Computed values

1. MoNb [#221]: PBEsol DOS near E<sub>F</sub> (about ±0.2 eV) 0.580 states/eV per atom, ⟨v<sub>F</sub>⟩ 8.528 10⁵ m/s
2. PbMg [#51]: PBEsol DOS near E<sub>F</sub> (about ±0.2 eV) 0.416 states/eV per atom, ⟨v<sub>F</sub>⟩ 11.64 10⁵ m/s
3. NbTiN<sub>2</sub> [#187], at 2 GPa: revPBE DOS near E<sub>F</sub> (about ±0.2 eV) 0.450 states/eV per atom, ⟨v<sub>F</sub>⟩ 3.733 10⁵ m/s
4. HfMoSe5 [I4mm]: PBEsol DOS near E<sub>F</sub> (about ±0.2 eV) 0.625 states/eV per atom